Computed values

Q: What does r2SCAN meta-GGA give for the (11-20) face of C2 N2 Nb3 Ta1 [No. 187] (film thickness 4.5 Å)?
A: The surface energy is 3.0 J/m2.